Computed values

According to r²SCAN, migration of the complex of substitutional Sn and a vacancy on Ni sites along the Σ3 (111) symmetric tilt grain boundary about [1-10] in CsCl-structured NiAl (remark: not checked against measurements) has an E_segr vs the same defect in bulk NiAl (<0 = bound) of -2.06 eV.